Computed values

## Y3Ir2PdIn2Sn (space group Amm2)
DFT-r2SCAN results
Sn 5p PDOS per atom integrated over occupied states: 2.8
tin 5p band centre (filled states only, Fermi level at zero): -3.10 eV

## ZrCu4Zn4 intermetallic (space group I4/mmm, no. 139)
DFT-r2SCAN results
Zr 4d PDOS per atom integrated over occupied states: 3.6
zirconium 4d band centre (filled states only, Fermi level at zero): -2.21 eV
Cu 3d PDOS per atom integrated over occupied states: 9.7
copper 3d band centre (filled states only, Fermi level at zero): -3.24 eV
Zn 3d PDOS per atom integrated over occupied states: 10
zinc 3d band centre (filled states only, Fermi level at zero): -7.60 eV